Calculated properties

rev-vdW-DF2 gives the reaction Ir(C2H4)* → Ir* + C2H4* on Ir(111) precovered with 3.9 CO per nm² (simulation cell of 1.03 nm² in the surface plane) (remark: DFT didn't follow the whole path) a length of the breaking Ir-C bond in the transition state of 2.61 Å, an absolute value of the transition-state imaginary frequency, frozen slab of 54 cm^-1, a transition-state net Bader charge of the adsorbate of -0.03 e and a zero-point energy correction to the forward activation energy of -0.03 eV.